Formula  Space group  Case  Functional  Remark  Result
Li₂Si₃O₇ (lithium trisilicate)  Pbcm  uniaxial strain ε = +1.6% along [100]  r²SCAN+rVV10  -  energy relative to the unstrained cell 0.831 meV/atom; uniaxial stress, positive in tension 1.425 GPa
ordered Hg₀.₅Zn₀.₅S₀.₅Se₀.₅  R3m  biaxial ε∥ = -1.5%, (0001) plane  LDA  -  energy relative to the unstrained cell 3.267 meV/atom; mean in-plane stress, positive in tension -1.531 GPa
Al₃Ti₂Hf₂  P6/mmm  uniaxial strain ε = -1.5% along [11̄00]  SevenNet-l3i5 (machine-learned potential)  -  energy relative to the unstrained cell 1.992 meV/atom; uniaxial stress, positive in tension -2.360 GPa
In4Ga2AlAs7  C2  -0.8% biaxial strain in the (001) plane  PBEsol  -  energy relative to the unstrained cell 1.247 meV/atom; mean in-plane stress, positive in tension -0.876 GPa
KC₂N₂I  C2/m  uniaxial strain ε = +2% along [010]  mBEEF  doubtful: differences from other cells or methods may come from unequal k-meshes, smearings or other settings  energy relative to the unstrained cell 0.033 meV/atom
Al₅W  R32  biaxial ε∥ = +1%, (101̄0) plane  PET-OMAD-S (machine-learned potential)  -  energy relative to the unstrained cell 3.173 meV/atom; mean in-plane stress, positive in tension 3.402 GPa
ordered Cd₀.₅Zn₀.₅Se₀.₈₇₅Te₀.₁₂₅  P3m1  applied [112̄0]–[0001] shear of +4.5%  MACE-MPA-0+D3(BJ) (machine-learned potential)  -  energy relative to the unstrained cell 1.763 meV/atom; shear stress 0.443 GPa
ordered Zr₀.₇₅Ti₀.₂₅Se₂  Cmmm  +3% uniaxial deformation along [010], cell otherwise fixed  r²SCAN  -  energy relative to the unstrained cell 9.923 meV/atom; uniaxial stress, positive in tension 4.000 GPa
ZnGa3  P4/mmm  +0.5% uniaxial strain along [110]  PBEsol  doubtful  energy relative to the unstrained cell 0.041 meV/atom
Co3Al4  I4/mmm  -0.75% biaxial strain in the (001) plane  PBEsol  -  energy relative to the unstrained cell 0.899 meV/atom; mean in-plane stress, positive in tension -1.503 GPa
Ga₃AuZr₂  R3̄m  biaxial ε∥ = -1.2%, (112̄0) plane  PET-MAD-S 1.6 (machine-learned potential)  -  energy relative to the unstrained cell 4.532 meV/atom; mean in-plane stress, positive in tension -3.547 GPa
B11 TiAu  P4/nmm  -0.8% uniaxial strain along [001]  CHGNet 0.3.0 (machine-learned potential)  doubtful: it relaxed to a cell whose proportions differ from the given one's by over 8%  energy relative to the unstrained cell 0.289 meV/atom; uniaxial stress, positive in tension -0.664 GPa
ScWMo4  C2/m  +2% uniaxial strain along [001], other dimensions held  PET-MAD-S 1.6 (machine-learned potential)  -  energy relative to the unstrained cell 5.961 meV/atom; uniaxial stress, positive in tension 5.785 GPa
CaAuAs  P-6m2  +2.4% uniaxial strain along [1-100]  MACE-MPA-0 (machine-learned potential)  -  energy relative to the unstrained cell 3.444 meV/atom; uniaxial stress, positive in tension 1.945 GPa
KAgPtF6  P312  -1% biaxial strain in the (0001) plane  OFR2  -  energy relative to the unstrained cell 0.659 meV/atom; mean in-plane stress, positive in tension -0.545 GPa
Sr₃WO₆ (tristrontium tungstate)  C2/m  biaxial ε∥ = +1%, (010) plane  SevenNet-l3i5 (machine-learned potential)  -  energy relative to the unstrained cell 1.824 meV/atom; mean in-plane stress, positive in tension 1.858 GPa